Computed values

C12H16Cl2N4Ni in P21/c | HSE | calculated smallest direct band-gap energy Eg,dir: 4.40 eV
FrMnF3 in Pm-3m | HSE | calculated smallest direct band-gap energy Eg,dir: 5.91 eV | calculated E_gap with SO coupling: 5.86 eV
Ba2SnTe2Se2 in P21/m | r2SCAN+rVV10 | calculated smallest direct band-gap energy Eg,dir: 1.18 eV | calculated E_gap with SO coupling: 0.93 eV
KBePaS4 in P21/m | HSE | calculated smallest direct band-gap energy Eg,dir: 1.91 eV | calculated E_gap with SO coupling: 1.73 eV | calculated direct band gap with SOC: 1.73 eV
CsIBr6 in C2/m | HSE | calculated smallest direct band-gap energy Eg,dir: 1.89 eV | calculated E_gap with SO coupling: 1.72 eV | calculated direct band gap with SOC: 1.72 eV
magnetoplumbite-type calcium hexaaluminate | GW (G₀W₀@r2SCAN) | calculated smallest direct band-gap energy Eg,dir: 7.78 eV | quasiparticle residue at the top of the valence band: 0.81 | Z_CBM: 0.86
PuB4O8 in C2/c | HSE | calculated smallest direct band-gap energy Eg,dir: 3.02 eV
K2SrGeO4 in I-4 | HSE | calculated smallest direct band-gap energy Eg,dir: 4.80 eV | calculated E_gap with SO coupling: 4.72 eV
Na2AuF8 in C2/m | HSE | calculated smallest direct band-gap energy Eg,dir: 3.47 eV | calculated E_gap with SO coupling: 3.54 eV
Cs2PdClF3 in Amm2 | HSE | calculated smallest direct band-gap energy Eg,dir: 3.90 eV | calculated E_gap with SO coupling: 3.83 eV
CoPdF6 in R-3 | HSE | calculated smallest direct band-gap energy Eg,dir: 2.30 eV
KAsO2 in Pbcm | GW (G₀W₀@r2SCAN) | calculated smallest direct band-gap energy Eg,dir: 6.48 eV | quasiparticle residue at the top of the valence band: 0.78 | Z_CBM: 0.82 | calculated E_gap with SO coupling: 6.42 eV | calculated direct band gap with SOC: 6.48 eV